DFT results

Task: estimate the r2SCAN+rVV10 shifted to the HSE06 gap result for WMoTe2Se2 (space group P-6m2).
Answer: static refractive index n(0) 3.81, electronic part of the relative permittivity (εel) 14.5, n at 589 nm 4.49, zero-frequency electronic birefringence Δn(0) 0.778, birefringence value (Δn) at λ = 589 nm 1.016 and direct-transition absorption onset at α = 1 × 10⁴ cm⁻¹ 1.47 eV

Q: What does r2SCAN+rVV10 give for Re2O4Cl5 (space group P1)?
A: The elastic stiffness constant C45 is -1.4 GPa, the elastic stiffness constant C46 is -2.0 GPa and the elastic stiffness constant C56 is 0.4 GPa.

Task: estimate the r2SCAN shifted to the HSE06 gap result for Er2(CO3)3 (space group I213).
Answer: direct-transition absorption onset at α = 10 × 10⁴ cm⁻¹ 8.13 eV, direct absorption coefficient at 589 nm 0.00 per μm and ideal PCE at 0.5 μm absorber thickness (direct transitions only) 0.0 %

Q: What does r²SCAN give for K2Pb(SeO3)2 (space group R-3m)?
A: The density of states effective mass for electrons is 0.50 mₑ, the effective density of states in the conduction band at 300 K is 8.7e+18 cm⁻³, the energy separation between the two lowest conduction bands is 0.68 eV, the hole effective mass mh* is 3.4 mₑ, the density-of-states mass md* for holes is 11 mₑ and the effective density of states in the valence band at 300 K is 8.6e+20 cm⁻³.